Be2GeSiN4 in Pmn21 was studied in r²SCAN, where its V/N equals 8.8 Å³ per atom.

Ag8Mo3O12(AsO4) in P-4m2 was studied in r²SCAN, where its V/N equals 13.9 Å³ per atom.

Within r²SCAN, Ce₂AsO₂ in P-3m1, trigonal is found to have a V/N of 18.9 Å³ per atom.

Within r²SCAN, La₂TiVO₆ in P2₁/c, monoclinic is found to have a V/N of 12.2 Å³ per atom.